First-principles data

compound; space group; case; method; remark; ΔEf [eV per atom]; lab value
tetragonal Pb2CdCl6; #139; -; PBE; -; -1.0; -
trigonal TiW2S3Se3; #156; -; PBEsol; doubtful: it includes the strain energy of another functional's geometry; -0.7; -
rock salt vanadium nitride; -; -; PW91; -; -1.0; formation enthalpy -217.2 kJ/mol (298 K)
Pt2GeSi; P21/m; -; LDA; doubtful: it includes the strain energy of another functional's geometry; -0.6; -
spinel-type lithium molybdate; -; -; PBEsol; -; -2.2; Li2MoO4 (hexagonal, R-3): formation enthalpy -1521 kJ/mol
hexagonal SiSn; #186; -; RPBE; doubtful: it includes the strain energy of another functional's geometry; 0.2; -
orthorhombic CSiO4; #65; -; SevenNet-l3i5 (machine-learned potential); -; -1.2; -
monoclinic In4GaAs3Sb2; #8; -; PET-OMAD-S+D3(BJ) (machine-learned potential); -; -0.1; -
hexagonal TaNbN2; #174; -; PBEsol; -; -1.3; -
In3GaN4; P63mc; -; vdW-DF-cx; doubtful: it includes the strain energy of another functional's geometry; -0.3; -
orthorhombic Ni6In2BiSb; #25; -; MACE-MPA-0 (machine-learned potential); -; 0.0; -
cubic barium stannate; #221; starting from the P4mm structure; PBE; -; -2.2; -